Simulation summary

Compound; Case; measured; Method; Result
ZnSnSe2; two-dimensional crystal; -; r2SCAN; hole mass (harmonic mean over directions) 0.769 m_e
zinc-blende cadmium(II) sulfide; -1.5% biaxial strain parallel to (111); unstrained CdS (P63mc): hole mass 0.8 m_e (300 K); TPSS; "hole mass (harmonic mean over directions) 0.326 m_e; energy relative to the unstrained cell 3.427 meV/atom; mean in-plane stress, positive in tension -1.398 GPa"